Computed values

| formula | symmetry | method | remark | net magnetization [Bohr magnetons per atom] |
|---|---|---|---|---|
| Hf3ZrN2 | Amm2 | r2SCAN | - | 0.00 |
| Ba2Rh2Sn | C2/c | r2SCAN | - | 0.00 |
| CuNbO3 | C2/m | HSE06 | - | 0.00 |
| Mg8Cd8OSe8S7 | Cm | HSEsol | - | 0.00 |
| BiSc4Te3 | P6_3/mmc | r2SCAN | - | 0.00 |
| Li3GaF6 | R3 | r2SCAN+rVV10 | - | 0.00 |
| Li6Cu7 | R-3m | r2SCAN | - | 0.00 |
| Ti5MoN6 | C2/m | r2SCAN | - | 0.00 |
| Sc32SiSb31 | Im-3m | PBEsol | - | 0.00 |
| BeAl2SiN4 | I-42m | HSE06+D3 | - | 0.00 |
| Zr2Co2Al | Immm | r2SCAN | - | 0.00 |
| In10Si2O19 | Cmc2_1 | HSEsol | - | 0.00 |
| Fe7In(PO4)8 | P1 | r2SCAN+U | the magnetic order is undecided | 0.10 |
| NbMn3Pd12 | P4/mmm | r2SCAN | the magnetic order is undecided | 0.89 |
| KCd4Ga5S12 | P1 | r2SCAN+rVV10 | - | 0.00 |
| La3CuSn2 | Pnma | r2SCAN+rVV10 | - | 0.32 |